crystal & symmetry & theory & result \\
\hline
SrZn2TeO6 & R-3 & DFT-PBEsol & C33 124.5 GPa; C44 34.27 GPa; ν (Hill average) 0.307; longitudinal wave speed cL in a polycrystal 5.493 km s⁻¹; polycrystalline shear wave velocity 2.901 km s⁻¹; Debye temperature from elastic wave velocities 403.5 K \\
tetragonal C6HfNb3Ta2 & P4mm, tetragonal & DFT-PBEsol & C33 726.3 GPa; C44 184.2 GPa; ν (Hill average) 0.212; longitudinal wave speed cL in a polycrystal 7.463 km s⁻¹; polycrystalline shear wave velocity 4.512 km s⁻¹; Debye temperature from elastic wave velocities 664.3 K \\
trigonal Ba2CaS3 & P-3m1, trigonal & DFT-PBEsol & C33 82.93 GPa; C44 38.36 GPa; ν (Hill average) 0.261; longitudinal wave speed cL in a polycrystal 4.703 km s⁻¹; polycrystalline shear wave velocity 2.673 km s⁻¹; Debye temperature from elastic wave velocities 289.9 K \\
tetragonal Hf3N4Nb & I4/mmm, tetragonal & DFT-PBEsol & C33 658.6 GPa; C44 115.3 GPa; ν (Hill average) 0.265; longitudinal wave speed cL in a polycrystal 6.356 km s⁻¹; polycrystalline shear wave velocity 3.594 km s⁻¹; Debye temperature from elastic wave velocities 532.0 K \\
BaRuNiAs2 & I-4m2 & DFT-HSE06 & C33 110.2 GPa; C44 46.25 GPa; ν (Hill average) 0.255; longitudinal wave speed cL in a polycrystal 4.552 km s⁻¹; polycrystalline shear wave velocity 2.611 km s⁻¹; Debye temperature from elastic wave velocities 316.9 K \\
trigonal MgNi2Si2Y & P-3m1, trigonal & DFT-PBEsol & C33 174.0 GPa; C44 63.38 GPa; ħω_p (directional average) 5.148 eV; ab-plane unscreened plasma frequency 5.676 eV; Drude plasma energy ħω_p along the c axis 3.884 eV; orientationally averaged ρλ figure of merit 10.54 10⁻¹⁶ Ω m² \\
tetragonal CaGa3Mg & I-4m2, tetragonal & HSE12 & C33 137.1 GPa; C44 45.02 GPa; ν (Hill average) 0.185; longitudinal wave speed cL in a polycrystal 5.079 km s⁻¹; polycrystalline shear wave velocity 3.159 km s⁻¹; Debye temperature from elastic wave velocities 376.1 K \\
hexagonal Cu2YZn3 & P6/mmm, hexagonal & DFT-PBEsol & C33 204.1 GPa; C44 54.67 GPa; ħω_p (directional average) 5.621 eV; ab-plane unscreened plasma frequency 5.283 eV; Drude plasma energy ħω_p along the c axis 6.243 eV; orientationally averaged ρλ figure of merit 10.41 10⁻¹⁶ Ω m² \\
SrAuZnSi2 & I-4m2 & DFT-PBEsol & C33 167.6 GPa; C44 60.10 GPa; ħω_p (directional average) 4.869 eV; ab-plane unscreened plasma frequency 5.165 eV; Drude plasma energy ħω_p along the c axis 4.217 eV; orientationally averaged ρλ figure of merit 18.59 10⁻¹⁶ Ω m² \\
hexagonal CuHfSn & P-6m2, hexagonal & DFT-PBEsol & C33 180.4 GPa; C44 76.13 GPa; ħω_p (directional average) 2.149 eV; ab-plane unscreened plasma frequency 2.057 eV; Drude plasma energy ħω_p along the c axis 2.322 eV; orientationally averaged ρλ figure of merit 33.69 10⁻¹⁶ Ω m² \\
rhombohedral PtRu3Sc2 & R-3m, rhombohedral & DFT-r2SCAN & C33 326.5 GPa; C44 89.16 GPa; ν (Hill average) 0.334; longitudinal wave speed cL in a polycrystal 5.530 km s⁻¹; polycrystalline shear wave velocity 2.763 km s⁻¹; Debye temperature from elastic wave velocities 362.9 K \\
tetragonal AgMg4Rh & P4/mmm, tetragonal & DFT-PBEsol & C33 68.88 GPa; C44 61.90 GPa; ħω_p (directional average) 5.766 eV; ab-plane unscreened plasma frequency 6.012 eV; Drude plasma energy ħω_p along the c axis 5.241 eV; orientationally averaged ρλ figure of merit 14.08 10⁻¹⁶ Ω m² \\